Computed values

N on O's site in amorphous InGaZnO4 of low density (5.24 g/cm³), charge -1, as a nitride ion, with N bonded to Ga at 1.79 Å, Ga at 1.84 Å, Zn at 1.88 Å; r2SCAN (remark: a learned potential made the glass); ω_max of the defect (harmonic, host fixed) 859 cm⁻¹; Bader charge on that N atom -1.58 e